Crystal, System, Method, Remark, Elastic stiffness constant C44 [GPa], Elastic stiffness constant C55 [GPa], Elastic stiffness constant C66 [GPa]
polar orthorhombic ZrO2 with Ti substituting for 6.25% of the cations, "(001) film at +2% biaxial strain, one quasi-random Zr30Ti2O64 cell, single domain, axis 1 the long one and 3 along the polarization as counted from fluorite", r2SCAN, not checked against measurements, 76, 36, 80
"Lu,Nb-codoped polar orthorhombic HfO2 (Pca2₁) with 12.5% Lu and 12.5% Nb on the cation sites", "stress-free, one quasi-random Hf24Lu4Nb4O64 cell, single domain, axis 1 the long one and 3 along the polarization as counted from fluorite", r2SCAN, not checked against measurements, 90, 83, 126
polar orthorhombic (space group No. 29) Hf0.5Zr0.5O2 with Si on 3.12% of cation sites and uncompensated V_O on 3.12% of the O sublattice, "stress-free, one quasi-random Zr16Hf15SiO62 cell, single domain, axis 1 the long one and 3 along the polarization as counted from fluorite", r2SCAN+rVV10, not checked against measurements, 86, 90, 116
polar orthorhombic (Pca21) HfO2 with uncompensated vacancies on 6.25% of the O sites, "stress-free, Hf32O60 cell, single domain, axis 1 the long one and 3 along the polarization as counted from fluorite", LDA, not checked against measurements, 94, 100, 142
polar orthorhombic HfO2 with Si substituting for 3.12% of the cations, "stress-free, one quasi-random Hf31SiO64 cell, single domain, axis 1 the long one and 3 along the polarization as counted from fluorite", HSE06, not checked against measurements, 90, 69, 116
Gd-doped polar orthorhombic Hf0.5Zr0.5O2 (Pca2₁) with Gd on 6.25% of cation sites and charge-compensating vacancies on 1.56% of O sites, "(001) film at -1% biaxial strain, one quasi-random Hf15Zr15Gd2O63 cell, single domain, axis 1 the long one and 3 along the polarization as counted from fluorite", r2SCAN+rVV10, not checked against measurements, 88, 87, 126
Al-doped polar orthorhombic ZrO2 (Pca2₁) with Al on 6.25% of cation sites and charge-compensating vacancies on 1.56% of O sites, "(111) film at +2% biaxial strain, one quasi-random Zr30Al2O63 cell, single domain, axis 1 the long one and 3 along the polarization as counted from fluorite", r2SCAN, not checked against measurements, 67, -10, 71
polar orthorhombic (Pca21) ZrO2 with Zn on 9.38% of the cation sites and compensating vacancies on 4.69% of the O sites, "stress-free, one quasi-random Zr29Zn3O61 cell, single domain, axis 1 the long one and 3 along the polarization as counted from fluorite", r2SCAN, not checked against measurements, 64, 66, 86
Zn-doped polar orthorhombic Hf0.5Zr0.5O2 (Pca2₁) with Zn on 3.12% of cation sites and charge-compensating vacancies on 1.56% of O sites, "(111) film at -2% biaxial strain, one quasi-random Zr16Hf15ZnO63 cell, single domain, axis 1 the long one and 3 along the polarization as counted from fluorite", r2SCAN, not checked against measurements, 86, 87, 124
Sr-doped polar orthorhombic ZrO2 (Pca2₁) with Sr on 3.12% of cation sites and charge-compensating vacancies on 1.56% of O sites, "(001) film at -1% biaxial strain, one quasi-random Zr31SrO63 cell, single domain, axis 1 the long one and 3 along the polarization as counted from fluorite", r2SCAN+rVV10, not checked against measurements, 86, 87, 122
Zn-doped polar orthorhombic ZrO2 (Pca2₁) with Zn on 3.12% of cation sites and charge-compensating vacancies on 1.56% of O sites, "(111) film at 0% biaxial strain, one quasi-random Zr31ZnO63 cell, single domain, axis 1 the long one and 3 along the polarization as counted from fluorite", PBEsol, not checked against measurements, 74, 74, 107
"o-HfO2 (Pca2₁, polar)", "(011) film at 0% biaxial strain, single domain, axis 1 the long one and 3 along the polarization as counted from fluorite", r2SCAN+rVV10, not checked against measurements, 99, 100, 143
Er-doped polar orthorhombic HfO2 (Pca2₁) with Er on 6.25% of cation sites and charge-compensating vacancies on 1.56% of O sites, "stress-free, one quasi-random Hf30Er2O63 cell, single domain, axis 1 the long one and 3 along the polarization as counted from fluorite", LDA, not checked against measurements, 90, 90, 128
O-deficient orthorhombic Pca2_1 ZrO2 with uncompensated vacancies on 6.25% of the O sites, "stress-free, Zr32O60 cell, single domain, axis 1 the long one and 3 along the polarization as counted from fluorite", r2SCAN+rVV10, not checked against measurements, 86, 90, 126
polar orthorhombic HfO2 with Ce substituting for 6.25% of the cations, "(001) film at 0% biaxial strain, one quasi-random Hf30Ce2O64 cell, single domain, axis 1 the long one and 3 along the polarization as counted from fluorite", PBEsol, not checked against measurements, 88, 86, 125
Ba-doped polar orthorhombic HfO2 (Pca2₁) with Ba on 9.38% of cation sites and charge-compensating vacancies on 4.69% of O sites, "stress-free, one quasi-random Hf29Ba3O61 cell, single domain, axis 1 the long one and 3 along the polarization as counted from fluorite", HSE06, not checked against measurements; a more distorted form of the stress-free polar phase is lower, 78, 61, 94
"La,F-codoped polar orthorhombic ZrO2 (Pca2₁) with La on 6.25% of cation sites and F on 3.12% of anion sites", "stress-free, one quasi-random Zr30La2O62F2 cell, single domain, axis 1 the long one and 3 along the polarization as counted from fluorite", HSE06, not checked against measurements, 82, 68, 105
Ca-doped polar orthorhombic HfO2 (Pca2₁) with Ca on 3.12% of cation sites and charge-compensating vacancies on 1.56% of O sites, "(001) film at -3% biaxial strain, one quasi-random Hf31CaO63 cell, single domain, axis 1 the long one and 3 along the polarization as counted from fluorite", r2SCAN+rVV10, not checked against measurements, 99, 106, 151
Ba-doped polar orthorhombic ZrO2 (Pca2₁) with Ba on 3.12% of cation sites and charge-compensating vacancies on 1.56% of O sites, "(001) film at -3% biaxial strain, one quasi-random Zr31BaO63 cell, single domain, axis 1 the long one and 3 along the polarization as counted from fluorite", r2SCAN, not checked against measurements, 88, 94, 135
polar orthorhombic HfO2 with Zr substituting for 25% of the cations, "stress-free, one quasi-random Hf24Zr8O64 cell, single domain, axis 1 the long one and 3 along the polarization as counted from fluorite", HSE06, not checked against measurements, 98, 91, 133
"Al,F-codoped polar orthorhombic HfO2 (Pca2₁) with Al on 12.5% of cation sites and F on 6.25% of anion sites", "stress-free, one quasi-random Hf28Al4O60F4 cell, single domain, axis 1 the long one and 3 along the polarization as counted from fluorite", r2SCAN+rVV10, not checked against measurements; a more distorted form of the stress-free polar phase is lower, 84, 64, 106
polar orthorhombic (Pca21) Hf0.5Zr0.5O2 with Er on 6.25% of the cation sites and compensating vacancies on 1.56% of the O sites, "(111) film at 0% biaxial strain, one quasi-random Hf15Zr15Er2O63 cell, single domain, axis 1 the long one and 3 along the polarization as counted from fluorite", r2SCAN+rVV10, not checked against measurements, 86, 82, 119
"Sc,Nb-codoped polar orthorhombic HfO2 (Pca2₁) with 6.25% Sc and 6.25% Nb on the cation sites", "stress-free, one quasi-random Hf28Sc2Nb2O64 cell, single domain, axis 1 the long one and 3 along the polarization as counted from fluorite", r2SCAN+rVV10, not checked against measurements, 96, 96, 138
Ni-doped polar orthorhombic ZrO2 (Pca2₁) with Ni on 6.25% of cation sites and charge-compensating vacancies on 3.12% of O sites, "stress-free, one quasi-random Zr30Ni2O62 cell, single domain, axis 1 the long one and 3 along the polarization as counted from fluorite", r2SCAN+rVV10, not checked against measurements, 69, 67, 89
"La,Ta-codoped polar orthorhombic Hf0.5Zr0.5O2 (Pca2₁) with 6.25% La and 6.25% Ta on the cation sites", "stress-free, one quasi-random Hf14Zr14La2Ta2O64 cell, single domain, axis 1 the long one and 3 along the polarization as counted from fluorite", LDA, not checked against measurements, 86, 89, 127
B-doped polar orthorhombic HfO2 (Pca2₁) with B on 6.25% of cation sites and charge-compensating vacancies on 1.56% of O sites, "stress-free, one quasi-random Hf30B2O63 cell, single domain, axis 1 the long one and 3 along the polarization as counted from fluorite", PBEsol, not checked against measurements, 78, 71, 108
Cd-doped polar orthorhombic Hf0.5Zr0.5O2 (Pca2₁) with Cd on 3.12% of cation sites and charge-compensating vacancies on 1.56% of O sites, "stress-free, one quasi-random Zr16Hf15CdO63 cell, single domain, axis 1 the long one and 3 along the polarization as counted from fluorite", r2SCAN, not checked against measurements, 85, 81, 117
"polar orthorhombic (Pca21) HfO2 with Al on 12.5% of the cation sites and compensating vacancies on 3.12% of the O sites, with the dopants clustered on neighbouring sites", "stress-free, Hf28Al4O62 cell, single domain, axis 1 the long one and 3 along the polarization as counted from fluorite", r2SCAN+rVV10, not checked against measurements, 92, 65, 120
polar orthorhombic (space group No. 29) HfO2 with Si on 6.25% of cation sites and uncompensated V_O on 1.56% of the O sublattice, "stress-free, one quasi-random Hf30Si2O63 cell, single domain, axis 1 the long one and 3 along the polarization as counted from fluorite", HSE06, not checked against measurements, 91, 47, 105
Ga-doped polar orthorhombic Hf0.5Zr0.5O2 (Pca2₁) with Ga on 6.25% of cation sites and charge-compensating vacancies on 1.56% of O sites, "(111) film at 0% biaxial strain, one quasi-random Hf15Zr15Ga2O63 cell, single domain, axis 1 the long one and 3 along the polarization as counted from fluorite", LDA, not checked against measurements, 73, 72, 111
La-doped polar orthorhombic ZrO2 (Pca2₁) with La on 6.25% of cation sites and charge-compensating vacancies on 1.56% of O sites, "(001) film at +2% biaxial strain, one quasi-random Zr30La2O63 cell, single domain, axis 1 the long one and 3 along the polarization as counted from fluorite", r2SCAN, not checked against measurements, 73, 43, 76
La-doped polar orthorhombic HfO2 (Pca2₁) with La on 6.25% of cation sites and charge-compensating vacancies on 1.56% of O sites, "(001) film at -2% biaxial strain, one quasi-random Hf30La2O63 cell, single domain, axis 1 the long one and 3 along the polarization as counted from fluorite", r2SCAN, not checked against measurements, 94, 91, 133